Simulation summary

Compound, System, Method, Remark, (+2/0) charge transition level above the VBM of monoclinic ZrO₂ [eV]
O vacancy near the interface of monoclinic-phase ZrO₂(001) on an amorphous SiO₂ layer, "site in the amorphous SiO₂ film, 4.6 Å off interface 2, CN = 2 (Si)", TASK, one site in one model; not converged with the cell's size; the same calculation in HSE06 missed its lab check, 1.40